1. BaGeTeO₆ (P312): GGA-PBE ρ_calc 5.27 g/cm^3, formation energy ΔE_cp relative to the most competing phases -61 meV/atom, cohesive energy (E_coh) 4.74 eV/atom
2. CsBiO₂ (C2/c): GGA-PBE ρ_calc 5.91 g/cm^3, cohesive energy (E_coh) 3.70 eV/atom
3. CaY2Be3Si3 (P-62m): r²SCAN ρ_calc 3.37 g/cm^3, formation energy ΔE_cp relative to the most competing phases 29 meV/atom, cohesive energy (E_coh) 4.56 eV/atom, DOS at the Fermi level 0.38 per eV per atom
4. Cs₂HgI₄ (Pnma): r²SCAN+rVV10 ρ_calc 4.83 g/cm^3, formation energy ΔE_cp relative to the most competing phases 11 meV/atom, cohesive energy (E_coh) 2.35 eV/atom
5. PdGeF₈ (C2/c): GGA-PBE ρ_calc 4.00 g/cm^3, formation energy ΔE_cp relative to the most competing phases 36 meV/atom, cohesive energy (E_coh) 3.40 eV/atom
6. LiTiVO₄ (Imma): r²SCAN ρ_calc 3.92 g/cm^3, cohesive energy (E_coh) 6.08 eV/atom
7. K3FeO4 (Fmm2): r²SCAN+U ρ_calc 2.87 g/cm^3
8. NiSnAs₂O₆ (R3): r²SCAN+rVV10 ρ_calc 5.10 g/cm^3, cohesive energy (E_coh) 4.60 eV/atom